DFT (PBEsol) predicts that CoTi$_3$Cu$_4$ (space group No. 99) (+5.4% shear strain between [110] and [001]) has a reflectance R at λ = 589 nm of 63.11 %, a real refractive index (589 nm) of 2.679, an extinction coefficient at 589 nm of 3.939, a real refractive index (193 nm) of 1.066 and an extinction coefficient at 193 nm of 2.007.
v2-sregTM predicts that Ag$_2$AuCu$_5$ (space group No. 38) has a reflectance R at λ = 589 nm of 71.85 %, a real refractive index (589 nm) of 1.087, an extinction coefficient at 589 nm of 3.330, a real refractive index (193 nm) of 1.175 and an extinction coefficient at 193 nm of 1.452.
DFT (PBEsol) predicts that In2ZnSiO4 (space group C2/m) (+3% biaxial strain in the (001) plane) has a reflectance R at λ = 589 nm of 45.18 %, a real refractive index (589 nm) of 2.857, an extinction coefficient at 589 nm of 2.443, a real refractive index (193 nm) of 1.547 and an extinction coefficient at 193 nm of 0.927.
DFT-LDA predicts that PdGeTe3 (space group C2/m) has a reflectance R at λ = 589 nm of 46.63 %, a real refractive index (589 nm) of 3.166, an extinction coefficient at 589 nm of 2.525, a real refractive index (193 nm) of 1.368 and an extinction coefficient at 193 nm of 1.990.
DFT (PBEsol) predicts that C49 ZrSi$_2$ (+2.25% uniaxial strain along [100], other dimensions held) has a reflectance R at λ = 589 nm of 54.77 %, a real refractive index (589 nm) of 4.429, an extinction coefficient at 589 nm of 3.114, a real refractive index (193 nm) of 1.464 and an extinction coefficient at 193 nm of 3.005. When unstrained ZrSi2 (Cmcm) is measured, the refractive index is 3.544.
DFT-LDA gives SrSnZnSb$_2$ (space group No. 36) a reflectance R at λ = 589 nm of 55.14 %, a real refractive index (589 nm) of 4.067, an extinction coefficient at 589 nm of 3.254, a real refractive index (193 nm) of 0.553 and an extinction coefficient at 193 nm of 1.923.
DFT (PBEsol) predicts that In$_3$LaAs$_2$ (space group No. 164) (on the lattice of Li3LaAs2) has a reflectance R at λ = 589 nm of 72.97 %, a real refractive index (589 nm) of 2.558, an extinction coefficient at 589 nm of 5.020, a real refractive index (193 nm) of 0.811 and an extinction coefficient at 193 nm of 2.316.
r2SCAN+rVV10 predicts that MnCoS$_2$ (space group No. 115) has a reflectance R at λ = 589 nm of 46.12 %, a real refractive index (589 nm) of 3.108, an extinction coefficient at 589 nm of 2.490, a real refractive index (193 nm) of 2.389 and an extinction coefficient at 193 nm of 1.554.
TM gives rock-salt SnTe (space group Fm-3m) (+0.5% uniaxial strain along [111]) a reflectance R at λ = 589 nm of 70.87 %, a real refractive index (589 nm) of 3.063, an extinction coefficient at 589 nm of 5.055, a real refractive index (193 nm) of 1.303 and an extinction coefficient at 193 nm of 2.253. Experimentally, unstrained SnTe (Fm-3m) has a refractive index of 6.5 (at 1000 nm, 298 K).
r2SCAN meta-GGA predicts that PdAuAg2In6 (space group P2) (on the lattice of PdAuAg2Sn6) has a reflectance R at λ = 589 nm of 83.48 %, a real refractive index (589 nm) of 1.264, an extinction coefficient at 589 nm of 5.048, a real refractive index (193 nm) of 0.622 and an extinction coefficient at 193 nm of 1.617.
DFT (PBEsol) gives SrNbF$_6$ (space group No. 225) (-3.6% uniaxial strain along [110], other dimensions held) a reflectance R at λ = 589 nm of 3.015 %, a real refractive index (589 nm) of 1.420, an extinction coefficient at 589 nm of 0.004, a real refractive index (193 nm) of 1.951 and an extinction coefficient at 193 nm of 0.023.
AM05 gives Sr$_2$Ir$_2$GeSi (space group No. 99) a reflectance R at λ = 589 nm of 41.08 %, a real refractive index (589 nm) of 2.467, an extinction coefficient at 589 nm of 2.175, a real refractive index (193 nm) of 1.458 and an extinction coefficient at 193 nm of 1.579.
r2SCAN meta-GGA predicts that Hf$_2$Ga$_3$ (space group No. 63) has a reflectance R at λ = 589 nm of 48.17 %, a real refractive index (589 nm) of 3.680, a real refractive index (193 nm) of 1.495 and an extinction coefficient at 193 nm of 2.754.
r2SCAN meta-GGA predicts that Al6N2P3As (space group P3m1) has a reflectance R at λ = 589 nm of 24.34 %, a real refractive index (589 nm) of 2.944, an extinction coefficient at 589 nm of 0.094, a real refractive index (193 nm) of 2.035 and an extinction coefficient at 193 nm of 2.613.
r2SCAN meta-GGA predicts that TaMoN (space group No. 129) (-1% uniaxial strain along [001]) has a reflectance R at λ = 589 nm of 47.59 %, a real refractive index (589 nm) of 3.590, an extinction coefficient at 589 nm of 2.516, a real refractive index (193 nm) of 1.681 and an extinction coefficient at 193 nm of 2.829.
HSE06 hybrid DFT gives andalusite (Al$_2$SiO$_5$) (at 8 GPa) a reflectance R at λ = 589 nm of 5.096 %, a real refractive index (589 nm) of 1.583, an extinction coefficient at 589 nm of 0.000, a real refractive index (193 nm) of 1.691 and an extinction coefficient at 193 nm of 0.000. When Al2SiO5 (andalusite, Pnnm) at ambient pressure is measured, the refractive index is 1.63 (at 589 nm, single value listed).
r2SCAN meta-GGA predicts that Ba2CdSeO6 (space group Fm-3m) has a reflectance R at λ = 589 nm of 13.88 %, a real refractive index (589 nm) of 2.156, an extinction coefficient at 589 nm of 0.231, a real refractive index (193 nm) of 2.500 and an extinction coefficient at 193 nm of 0.361.
mBEEF gives Ga2B2N3As (space group P3m1) (at 6 GPa) a reflectance R at λ = 589 nm of 68.73 %, a real refractive index (589 nm) of 0.981, an extinction coefficient at 589 nm of 2.937, a real refractive index (193 nm) of 1.403 and an extinction coefficient at 193 nm of 1.843.
r2SCAN meta-GGA gives VTi$_2$Si$_3$C$_6$ (space group No. 156) (-1% uniaxial strain along [11-20]) a reflectance R at λ = 589 nm of 35.83 %, a real refractive index (589 nm) of 3.807, an extinction coefficient at 589 nm of 0.791, a real refractive index (193 nm) of 1.823 and an extinction coefficient at 193 nm of 1.784.
r2SCAN meta-GGA predicts that HfZr$_2$TiN$_2$ (space group No. 38) has a reflectance R at λ = 589 nm of 46.59 %, a real refractive index (589 nm) of 3.176, an extinction coefficient at 589 nm of 2.520, a real refractive index (193 nm) of 2.015 and an extinction coefficient at 193 nm of 1.894.
DFT (PBEsol) gives Zr$_3$Ni$_3$Al$_2$Ga (space group No. 38) (on the lattice of Zr3Pt3Al2Ga) a reflectance R at λ = 589 nm of 58.40 %, a real refractive index (589 nm) of 3.375, an extinction coefficient at 589 nm of 3.649, a real refractive index (193 nm) of 1.458 and an extinction coefficient at 193 nm of 2.321.
DFT (PBEsol) predicts that Pd$_2$In$_3$ (space group No. 164) (-1.2% biaxial strain in the (0001) plane) has a reflectance R at λ = 589 nm of 58.92 %, a real refractive index (589 nm) of 2.715, an extinction coefficient at 589 nm of 3.554, a real refractive index (193 nm) of 1.244 and an extinction coefficient at 193 nm of 1.878.
DFT (PBEsol) predicts that Sc$_9$In$_2$GaN$_3$ (space group No. 164) (on the lattice of Ti9In2GaN3) has a reflectance R at λ = 589 nm of 43.59 %, a real refractive index (589 nm) of 4.229, an extinction coefficient at 589 nm of 1.627, a real refractive index (193 nm) of 2.486 and an extinction coefficient at 193 nm of 2.030.
DFT (PBEsol) gives Cu2CdSnTe4 (space group Pmm2) a reflectance R at λ = 589 nm of 34.58 %, a real refractive index (589 nm) of 3.373, an extinction coefficient at 589 nm of 1.224, a real refractive index (193 nm) of 1.301 and an extinction coefficient at 193 nm of 2.125.
DFT (PBEsol) gives TiWNiAl$_5$ (space group No. 3) (+1.5% uniaxial strain along [010]) a reflectance R at λ = 589 nm of 46.78 %, a real refractive index (589 nm) of 3.416, an extinction coefficient at 589 nm of 2.485, a real refractive index (193 nm) of 1.552 and an extinction coefficient at 193 nm of 2.881.
DFT (PBEsol) gives RuAg$_3$Co$_2$ (space group No. 156) (on the lattice of RuNi3Co2) a reflectance R at λ = 589 nm of 75.53 %, a real refractive index (589 nm) of 2.349, an extinction coefficient at 589 nm of 5.213, a real refractive index (193 nm) of 1.057 and an extinction coefficient at 193 nm of 1.804.
DFT (PBEsol) gives Zr$_2$WSi$_2$ (space group No. 127) (+1.6% biaxial strain in the (001) plane) a reflectance R at λ = 589 nm of 49.14 %, a real refractive index (589 nm) of 3.531, an extinction coefficient at 589 nm of 2.691, a real refractive index (193 nm) of 2.246 and an extinction coefficient at 193 nm of 2.567.
DFT (PBEsol) predicts that InAl2N2As (space group P3m1) (remark: doubtful) has a reflectance R at λ = 589 nm of 40.41 % and a real refractive index (589 nm) of 2.277.
DFT (PBEsol) predicts that TlGeP (space group No. 156) has a reflectance R at λ = 589 nm of 42.71 %, a real refractive index (589 nm) of 3.640, an extinction coefficient at 589 nm of 1.971, a real refractive index (193 nm) of 0.921 and an extinction coefficient at 193 nm of 2.317.
DFT (PBEsol) predicts that Nb$_7$Pb (space group No. 139) has a reflectance R at λ = 589 nm of 59.17 %, a real refractive index (589 nm) of 3.022, an extinction coefficient at 589 nm of 3.665, a real refractive index (193 nm) of 1.071 and an extinction coefficient at 193 nm of 2.628.
PBEsol+D3 gives SbTeSe$_3$ (space group No. 11) a reflectance R at λ = 589 nm of 42.19 %, a real refractive index (589 nm) of 2.947, an extinction coefficient at 589 nm of 2.194, a real refractive index (193 nm) of 1.128 and an extinction coefficient at 193 nm of 1.515.
DFT (PBEsol) gives InGa$_3$PSb$_3$ (space group No. 156) a reflectance R at λ = 589 nm of 44.50 %, a real refractive index (589 nm) of 4.743, an extinction coefficient at 589 nm of 1.095, a real refractive index (193 nm) of 0.790 and an extinction coefficient at 193 nm of 2.289.